DFT results

K5AgO2S in P4/mmm, N on O's site; DD-RSH-CAM; E(+/0) - E_VBM: 2.26 eV; E_CBM - E(+/0): 2.43 eV; E(0/-) - E_VBM: 4.29 eV; E_CBM - E(0/-): 0.41 eV
PtS₂ in R-3m, #166, substitutional N on the S site; r2SCAN+rVV10 with HSE06 band edges; E(+/0) - E_VBM: 0.10 eV; E_CBM - E(+/0): 1.97 eV; E(0/-) - E_VBM: 1.56 eV; E_CBM - E(0/-): 0.52 eV
TeSeO₄ in Cc, #9, substitutional N on the O site, 4a position with (x, y, z) = (0.19, 0.39, 0.18); HSE06; E(+/0) - E_VBM: 0.86 eV; E_CBM - E(+/0): 3.33 eV; E(0/-) - E_VBM: 0.92 eV; E_CBM - E(0/-): 3.27 eV
Cs₂RbGe₂Br₇ in C2/m, #12, vacant Cs site; HSE06; E(0/-) - E_VBM: 0.00 eV; E_CBM - E(0/-): 1.77 eV
UO₂Cl₂ in Pnma, #62, substitutional Ta on the U site; r2SCAN with HSE06 band edges (remark: further charges may be stable); E(+/-) - E_VBM: 1.78 eV; E_CBM - E(+/-): 1.65 eV
monoclinic LaTaO₄, interstitial O; r2SCAN with HSE06 band edges (remark: further charges may be stable); E(0/2-) - E_VBM: 2.54 eV; E_CBM - E(0/2-): 2.49 eV
Mg5(BO3)3F in Pnma, Si on B's site, site 8d at 0.07 0.58 0.04; r2SCAN with HSE06 band edges; E(+/-) - E_VBM: 5.30 eV; E_CBM - E(+/-): 1.97 eV
RuAsSe in P2₁, #4, vacant Ru site, 2a position with (x, y, z) = (0.22, 0.5, 0.96); HSE06; E(0/-) - E_VBM: 0.73 eV; E_CBM - E(0/-): 0.96 eV; E(-/2-) - E_VBM: 0.86 eV; E_CBM - E(-/2-): 0.83 eV